Simulation summary

a two-atom system of uncharged Pd and Tl in free space (lowest electronic state found, spin-unrestricted) was studied in scalar-relativistic LDA (remark: unlike r2SCAN's), where its Nα − Nβ at R = 0.5 Å equals 3.
Within scalar-relativistic r2SCAN, a two-atom system of uncharged Sc and Se in free space (lowest electronic state found, spin-unrestricted) is found to have a Nα − Nβ at R = 1.2 Å of 3, a Nα − Nβ at R = 1.3 Å of 3, a Nα − Nβ at R = 1.4 Å of 3, a Nα − Nβ at R = 1.5 Å of 1, a Nα − Nβ at R = 1.6 Å of 1 and a Nα − Nβ at R = 1.8 Å of 1.
a two-atom system of uncharged In and Lu in free space (lowest electronic state found, spin-unrestricted) was studied in scalar-relativistic ωB97M-V (remark: unlike r2SCAN's), where its Nα − Nβ at R = 0.6 Å equals 4, its Nα − Nβ at R = 1.1 Å equals 2 and its Nα − Nβ at R = 1.4 Å equals 2.
Within scalar-relativistic r2SCAN, a two-atom system of uncharged Al and Ag in free space (lowest electronic state found, spin-unrestricted) is found to have a Nα − Nβ at R = 0.2 Å of 0.00, a Nα − Nβ at R = 0.25 Å of 0.00, a Nα − Nβ at R = 0.3 Å of 0.00, a Nα − Nβ at R = 0.35 Å of 2, a Nα − Nβ at R = 0.4 Å of 2 and a Nα − Nβ at R = 0.45 Å of 2.
a two-atom system of uncharged Y and Hg in free space (lowest electronic state found, spin-unrestricted) was studied in scalar-relativistic r2SCAN, where its Nα − Nβ at R = 2.4 Å equals 3.
Within scalar-relativistic ωB97M-V, an isolated pair of neutral Si and Mo atoms (lowest electronic state found, spin-unrestricted) (remark: unlike r2SCAN's) is found to have a Nα − Nβ at R = 0.2 Å of 0.00, a Nα − Nβ at R = 0.25 Å of 0.00, a Nα − Nβ at R = 0.3 Å of 0.00, a Nα − Nβ at R = 0.35 Å of 0.00, a Nα − Nβ at R = 1.1 Å of 0.00 and a Nα − Nβ at R = 1.3 Å of 2.
Within scalar-relativistic Hartree-Fock, V (free atom, neutral) (lowest spin-unrestricted state found) is found to have a net number of unpaired spins of 3.
a two-atom system of uncharged Mo and Sn in free space (lowest electronic state found, spin-unrestricted) was studied in scalar-relativistic r2SCAN, where its Nα − Nβ at R = 0.8 Å equals 0.00, its Nα − Nβ at R = 0.9 Å equals 0.00, its Nα − Nβ at R = 1 Å equals 0.00, its Nα − Nβ at R = 1.1 Å equals 0.00, its Nα − Nβ at R = 1.2 Å equals 0.00 and its Nα − Nβ at R = 1.3 Å equals 0.00.
a two-atom system of uncharged Ca and Au in free space (lowest electronic state found, spin-unrestricted) was studied in scalar-relativistic r2SCAN, where its Nα − Nβ at R = 0.7 Å equals 1, its Nα − Nβ at R = 0.8 Å equals 1, its Nα − Nβ at R = 0.9 Å equals 1, its Nα − Nβ at R = 1 Å equals 1, its Nα − Nβ at R = 1.1 Å equals 1 and its Nα − Nβ at R = 1.2 Å equals 1.
Within scalar-relativistic r2SCAN, a two-atom system of uncharged Li and Ta in free space (lowest electronic state found, spin-unrestricted) (remark: spin-contaminated, so the true ground state's may differ) is found to have a Nα − Nβ at R = 0.4 Å of 2.
an isolated pair of neutral V and I atoms (lowest electronic state found, spin-unrestricted) was studied in scalar-relativistic r2SCAN, where its Nα − Nβ at R = 1.5 Å equals 4, its Nα − Nβ at R = 1.6 Å equals 4, its Nα − Nβ at R = 1.8 Å equals 4, its Nα − Nβ at R = 2 Å equals 4 and its Nα − Nβ at R = 2.2 Å equals 4.
Within scalar-relativistic r2SCAN, a two-atom system of uncharged N and Ti in free space (lowest electronic state found, spin-unrestricted) is found to have a Nα − Nβ at R = 1.4 Å of 1.
a two-atom system of uncharged P and Rb in free space (lowest electronic state found, spin-unrestricted) was studied in scalar-relativistic ωB97M-V (remark: unlike r2SCAN's), where its Nα − Nβ at R = 0.5 Å equals 2, its Nα − Nβ at R = 0.6 Å equals 0.00 and its Nα − Nβ at R = 2.2 Å equals 0.00.
a two-atom system of uncharged Te and La in free space (lowest electronic state found, spin-unrestricted) was studied in scalar-relativistic MP2 (remark: unlike r2SCAN's), where its Nα − Nβ at R = 0.8 Å equals 1, its Nα − Nβ at R = 0.9 Å equals 7 and its Nα − Nβ at R = 1.3 Å equals 1.
Within scalar-relativistic r2SCAN, a two-atom system of uncharged W and Pb in free space (lowest electronic state found, spin-unrestricted) (remark: spin-contaminated, so the true ground state's may differ) is found to have a Nα − Nβ at R = 1.5 Å of 2, a Nα − Nβ at R = 1.6 Å of 2, a Nα − Nβ at R = 2 Å of 4, a Nα − Nβ at R = 2.2 Å of 4, a Nα − Nβ at R = 2.4 Å of 4 and a Nα − Nβ at R = 2.6 Å of 4.
Within scalar-relativistic r2SCAN, a two-atom system of uncharged Cu and I in free space (lowest electronic state found, spin-unrestricted) is found to have a Nα − Nβ at R = 0.9 Å of 0.00, a Nα − Nβ at R = 1 Å of 0.00, a Nα − Nβ at R = 1.1 Å of 0.00, a Nα − Nβ at R = 1.2 Å of 0.00, a Nα − Nβ at R = 1.3 Å of 0.00 and a Nα − Nβ at R = 1.4 Å of 0.00.
a two-atom system of uncharged O and Rh in free space (lowest electronic state found, spin-unrestricted) was studied in scalar-relativistic ωB97M-V (remark: unlike r2SCAN's), where its Nα − Nβ at R = 1.1 Å equals 1.
a free pair of neutral hydrogen atoms (lowest electronic state found, spin-unrestricted) was studied in scalar-relativistic r2SCAN, where its Nα − Nβ at R = 0.05 Å equals 0.00, its Nα − Nβ at R = 0.07 Å equals 0.00, its Nα − Nβ at R = 0.1 Å equals 0.00, its Nα − Nβ at R = 0.125 Å equals 0.00, its Nα − Nβ at R = 0.15 Å equals 0.00 and its Nα − Nβ at R = 0.2 Å equals 0.00.
Within scalar-relativistic r2SCAN, a two-atom system of uncharged Hf and Os in free space (lowest electronic state found, spin-unrestricted) is found to have a Nα − Nβ at R = 1.8 Å of 0.00 and a Nα − Nβ at R = 2 Å of 0.00.
an isolated pair of neutral He and La atoms (lowest electronic state found, spin-unrestricted) was studied in scalar-relativistic Hartree-Fock (remark: unlike r2SCAN's), where its Nα − Nβ at R = 0.1 Å equals 3, its Nα − Nβ at R = 0.15 Å equals 1, its Nα − Nβ at R = 0.2 Å equals 1, its Nα − Nβ at R = 0.25 Å equals 1, its Nα − Nβ at R = 0.3 Å equals 1 and its Nα − Nβ at R = 0.5 Å equals 1.
an isolated pair of neutral He and Cr atoms (lowest electronic state found, spin-unrestricted) was studied in scalar-relativistic r2SCAN, where its Nα − Nβ at R = 2.2 Å equals 6, its Nα − Nβ at R = 2.4 Å equals 6, its Nα − Nβ at R = 2.6 Å equals 6 and its Nα − Nβ at R = 2.8 Å equals 6.
Within scalar-relativistic r2SCAN, a two-atom system of uncharged Cl and Ti in free space (lowest electronic state found, spin-unrestricted) is found to have a Nα − Nβ at R = 1.3 Å of 1, a Nα − Nβ at R = 1.4 Å of 1, a Nα − Nβ at R = 1.5 Å of 1, a Nα − Nβ at R = 1.6 Å of 1, a Nα − Nβ at R = 1.8 Å of 3 and a Nα − Nβ at R = 2 Å of 3.
an isolated pair of neutral H and Re atoms (lowest electronic state found, spin-unrestricted) was studied in scalar-relativistic r2SCAN, where its Nα − Nβ at R = 1.3 Å equals 4 and its Nα − Nβ at R = 1.4 Å equals 4.
Within scalar-relativistic r2SCAN, an isolated pair of neutral C and Cr atoms (lowest electronic state found, spin-unrestricted) (remark: spin-contaminated, so the true ground state's may differ) is found to have a Nα − Nβ at R = 0.9 Å of 2 and a Nα − Nβ at R = 1.4 Å of 2.
Within scalar-relativistic r2SCAN, an isolated pair of neutral Mg and Lu atoms (lowest electronic state found, spin-unrestricted) is found to have a Nα − Nβ at R = 2.4 Å of 3 and a Nα − Nβ at R = 3 Å of 1.
Within scalar-relativistic PBE0, a two-atom system of uncharged Al and P in free space (lowest electronic state found, spin-unrestricted) (remark: unlike r2SCAN's) is found to have a Nα − Nβ at R = 0.125 Å of 2.
Within scalar-relativistic r2SCAN, a two-atom system of uncharged Ni and Rb in free space (lowest electronic state found, spin-unrestricted) is found to have a Nα − Nβ at R = 1.2 Å of 1, a Nα − Nβ at R = 1.3 Å of 1, a Nα − Nβ at R = 1.4 Å of 1, a Nα − Nβ at R = 1.5 Å of 1, a Nα − Nβ at R = 1.6 Å of 1 and a Nα − Nβ at R = 1.8 Å of 1.
Within scalar-relativistic r2SCAN, an isolated pair of neutral In and Cs atoms (lowest electronic state found, spin-unrestricted) is found to have a Nα − Nβ at R = 2.8 Å of 2 and a Nα − Nβ at R = 3 Å of 2.
a two-atom system of uncharged He and Rb in free space (lowest electronic state found, spin-unrestricted) was studied in scalar-relativistic r2SCAN, where its Nα − Nβ at R = 1.3 Å equals 1, its Nα − Nβ at R = 1.4 Å equals 1, its Nα − Nβ at R = 1.5 Å equals 1, its Nα − Nβ at R = 1.6 Å equals 1, its Nα − Nβ at R = 1.8 Å equals 1 and its Nα − Nβ at R = 2 Å equals 1.
a two-atom system of uncharged Ne and Zr in free space (lowest electronic state found, spin-unrestricted) was studied in scalar-relativistic ωB97M-V (remark: unlike r2SCAN's), where its Nα − Nβ at R = 0.8 Å equals 0.00, its Nα − Nβ at R = 1.1 Å equals 2, its Nα − Nβ at R = 1.2 Å equals 2, its Nα − Nβ at R = 1.3 Å equals 2, its Nα − Nβ at R = 1.4 Å equals 2 and its Nα − Nβ at R = 1.5 Å equals 2.
Within scalar-relativistic CCSD(T), a two-atom system of uncharged Mn and Zn in free space (lowest electronic state found, spin-unrestricted) (remark: unlike r2SCAN's) is found to have a Nα − Nβ at R = 1.5 Å of 5.
Within scalar-relativistic r2SCAN, a two-atom system of uncharged Cd and Sn in free space (lowest electronic state found, spin-unrestricted) is found to have a Nα − Nβ at R = 2.6 Å of 2.